{"compound": "RhNb", "space_group": "Pmma", "system": "rhodium-site gold (site 1 of 2), 1 in 12", "method": "r2SCAN meta-GGA", "unit cell dimension a [Å]": 13.73, "unit cell dimension b [Å]": 2.834, "lattice constant c [Å]": 4.856, "mean distance between the dopant and its 12 nearest neighbours [Å]": 2.831, "relative change in volume per atom [%]": 0.660}
{"compound": "Ti9VSi6", "space_group": "P312", "method": "r2SCAN meta-GGA", "unit cell dimension a [Å]": 7.413, "lattice constant c [Å]": 5.060}
{"compound": "MnBiSe₃", "space_group": "P2₁/m", "method": "DFT (PBEsol)", "unit cell dimension a [Å]": 5.984, "unit cell dimension b [Å]": 3.638, "lattice constant c [Å]": 10.59, "D_calc [g/cm³]": 7.217, "average nearest-neighbor distance [Å]": 2.589, "β (conventional cell) [°]": 91.48}
{"compound": "Ti3Mn2", "space_group": "P4/mmm", "method": "DFT (PBEsol)", "unit cell dimension a [Å]": 2.960, "lattice constant c [Å]": 15.42}
{"compound": "GaCr₄Nb", "space_group": "F4̄3m", "method": "r2SCAN meta-GGA", "unit cell dimension a [Å]": 6.796}
{"compound": "InHS", "space_group": "P-1", "method": "r²SCAN+D3(BJ)", "unit cell dimension a [Å]": 3.871, "unit cell dimension b [Å]": 3.873, "lattice constant c [Å]": 10.33}
{"compound": "AlSc₂Y", "space_group": "P4/mmm", "system": "yttrium-site hafnium, 1 in 8", "method": "r2SCAN meta-GGA", "unit cell dimension a [Å]": 4.518, "lattice constant c [Å]": 4.555, "mean distance between the dopant and its 12 nearest neighbours [Å]": 3.121, "relative change in volume per atom [%]": -1.483}
{"compound": "HgCd₅Se₄Te₂", "space_group": "P3m1", "method": "r2SCAN meta-GGA", "unit cell dimension a [Å]": 4.450, "lattice constant c [Å]": 21.80}
{"compound": "Al₄Cu₂Rh", "space_group": "Cmmm", "method": "r2SCAN meta-GGA", "unit cell dimension a [Å]": 6.086, "unit cell dimension b [Å]": 8.075, "lattice constant c [Å]": 4.060}
{"compound": "La₂Be₂O₅", "space_group": "C2/c", "method": "HSE06 hybrid DFT", "unit cell dimension a [Å]": 7.532, "unit cell dimension b [Å]": 7.326, "lattice constant c [Å]": 7.408}
{"compound": "24R-SiC", "space_group": "R3m", "system": "silicon-site palladium (site 6 of 8), 12.5% Pd", "method": "r2SCAN meta-GGA", "unit cell dimension a [Å]": 3.079, "lattice constant c [Å]": 62.13, "mean distance between the dopant and its 4 nearest neighbours [Å]": 2.077, "relative change in volume per atom [%]": 2.841}
{"compound": "InAgMg₂S₄", "space_group": "Cm", "method": "r2SCAN meta-GGA", "unit cell dimension a [Å]": 14.79, "unit cell dimension b [Å]": 4.066, "lattice constant c [Å]": 7.065}
{"compound": "Ga₂CuAsSe₂", "space_group": "Cmc2₁", "method": "HSE06 hybrid DFT", "unit cell dimension a [Å]": 11.98, "unit cell dimension b [Å]": 6.900, "lattice constant c [Å]": 6.610, "D_calc [g/cm³]": 5.300, "average nearest-neighbor distance [Å]": 2.408, "smallest interatomic separation [Å]": 2.366}
{"compound": "NiPdPt₂Co₂", "space_group": "P4mm", "method": "DFT (PBEsol)", "unit cell dimension a [Å]": 2.659, "lattice constant c [Å]": 10.87}
{"compound": "GaPd₂LaMg", "space_group": "I4̄m2", "system": "gallium-site lead, 1 in 5", "method": "r2SCAN meta-GGA", "unit cell dimension a [Å]": 4.183, "lattice constant c [Å]": 11.94, "mean distance between the dopant and its 8 nearest neighbours [Å]": 2.924, "relative change in volume per atom [%]": 2.215}
{"compound": "Rb2AgAsS4", "space_group": "P-1", "system": "Se substituting for S (site 3 of 4), 1 in 16", "method": "HSE06 hybrid DFT", "unit cell dimension a [Å]": 6.847, "unit cell dimension b [Å]": 7.146, "lattice constant c [Å]": 11.28, "mean distance between the dopant and its 2 nearest neighbours [Å]": 2.506, "relative change in volume per atom [%]": 0.909}